Q: What does PBEsol ΔSCF on HSE06 geometries give for a Zr atom (bonded to 6 O at 2.09 to 2.29 Å; 2.1 Å from the defect's centre; 4.1 Å into the orthorhombic Hf0.5Zr0.5O2 from the interface) at an O vacancy (charge 0; 3.0 Å into the orthorhombic Hf0.5Zr0.5O2 from the interface) in a stack of interface model of orthorhombic Hf₀.₅Zr₀.₅O₂(100) on a-SiO₂ (remark: atoms' shifts narrowly missed their lab check; one small model of the interface; the alloy is an ordered stand-in)?
A: The Zr 3d core-level binding-energy shift relative to the mean line inside the defect-free orthorhombic Hf₀.₅Zr₀.₅O₂ is -0.43 eV, the initial-state ΔE_B of Zr 3d relative to the mean line in orthorhombic Hf₀.₅Zr₀.₅O₂ without the defect is 0.05 eV and the Zr 3d core-level shift due to final-state effects, taking as reference the mean line inside the defect-free orthorhombic Hf₀.₅Zr₀.₅O₂ film is -0.48 eV.